alpha-Rb2Te (Pnma) by DFT-r2SCAN -> static k value 8.0